{"compound": "InGaZnO4 (amorphous, low density, 5.53 g/cm³)", "system": "Zn atom (bonded to 4 O; 3.43 Å from the defect) at interstitial H (charge +1; as a hydroxyl; nearest metals Ga at 2.5 Å, In at 2.7 Å, In at 2.7 Å, In at 2.8 Å and Zn at 3.1 Å)", "method": "LAK on r²SCAN geometries", "remark": "such values missed their lab check; a learned potential made the glass", "quadrupole coupling C_Q of ⁶⁷Zn [MHz]": 25.3}